Simulation summary

amorphous SiO2 with 4.1 OH per nm², reaction Ru(tmm)(CO)3 → Ru(tmm)(CO)2* + CO (Ru(tmm)(CO)3 = tricarbonyl(trimethylenemethane)ruthenium) at a full inhibitor layer of CF3COOH (bound by CF3COOH + OH* → C2O2F3* + H2O; 3.4 per nm²), 1.45 nm² cell; optB88-vdW//r2SCAN+rVV10 (remark: not checked against measurements; one patch of a glass that a learned potential made; the slab has a lower form); reaction energy from the separated reactants to the adsorbed products: 1.15 eV
bare (0001) face of cobalt, reaction [C4H9S]* + HfCl4 → Cl* + [C4H9S]HfCl3 at a full inhibitor layer of butanethiol (bound by BuSH → C4H9S* + ½ H2; 6.1 per nm²), less one molecule per cell,, 1.47 nm² cell; rev-vdW-DF2//r2SCAN+rVV10 (remark: not checked against measurements; the separated products may be too high); energy of the separated products relative to the separated reactants: 1.43 eV
fluorinated α-Al2O3(0001), with 15.3 F per nm², ligand transfer F* + AlCl(CH3)2 → CH3* + AlFCl(CH3), which hands CH3 to a top Al atom (originally bonded to 3 O and 3 F), 1.37 nm² cell; HSE06-D3(BJ)//r2SCAN+rVV10 (remark: not checked against measurements; a surface atom is also pulled from its site); reaction energy from the separated reactants to the adsorbed products, before desorption: 0.50 eV
BH2N(CH3)2* → BHN(CH3)2* + H* on Mo(111); optB88-vdW//rev-vdW-DF2 (remark: not checked against measurements); energy of reaction with all species adsorbed separately: -0.20 eV
adsorbate-free InAs(110), reaction Sb (adatom) + As (top layer) → Sb (top layer) + As (adatom) (an adatom's exchange into the top layer), 1.57 nm² cell; r2SCAN+rVV10 (remark: not checked against measurements); reaction energy (ΔE_rxn): 0.39 eV
WO2I2* → WO2I* + I* on W(110); RPBE//rev-vdW-DF2 (remark: this method puts whole depositions too far uphill); energy of reaction with all species adsorbed separately: 0.01 eV
amorphous HfO2 surface bearing 6.7 OH groups per nm², reaction [C5H7O2]* + Hf(NEtMe)4 → NEtMe* + [C5H7O2]Hf(NEtMe)3* (Hf(NEtMe)4 = tetrakis(ethylmethylamido)hafnium) at a full inhibitor layer of acetylacetone (enol) (bound by Hacac + OH* → C5H7O2* + H2O; 3.3 per nm²), 1.19 nm² cell; r2SCAN+rVV10 (remark: not checked against measurements; a product has no bond to the surface, and might desorb; one patch of a glass that a learned potential made); reaction energy from the separated reactants to the adsorbed products: -0.54 eV
Ti(NH3)Cl(a) → Ti(NH2)Cl(a) + H(a) on TiN(100)-N/Ti; r2SCAN+rVV10//rev-vdW-DF2 (remark: this method puts whole depositions too far uphill); energy of reaction with all species adsorbed separately: -1.01 eV